SiMe3(OMe) adsorbed on Si(100)-(2×1), with one H on each dimer atom, adsorbed as the whole molecule, 0.85 per square nanometre by HSE06-D3//r²SCAN+rVV10 (remark: not checked against measurements) -> adsorption energy (negative if bound) -0.45 eV